Simulation summary

| formula | system | theory | QTAIM charge of the La atom with the defect in the +1 charge state [e] | QTAIM charge of the La atom with the defect in the 0 charge state [e] |
|---|---|---|---|---|
| cubic BAs | La_B defect | r²SCAN | 1.44 | 1.42 |